Calculated properties

According to r2SCAN meta-GGA, an unsupported Ø 1.34 nm nanowire with [100] axial orientation, made of Al$_{3}$Ru$_{2}$ (I4/mmm, no. 139) (32 atoms per unit cell, composition Al$_{19}$Ru$_{13}$, competing magnetic state with local moments up to 0.25 μ_B summing to 0.54 μ_B) (remark: magnetic here, unlike the bulk, perhaps spuriously; its moments gain little, and may vanish with more k-points) has a relative energy per 32-atom cell (above its spin state with moments of up to 0.25 μB that sum to 0.02 μB) of 0.00 eV.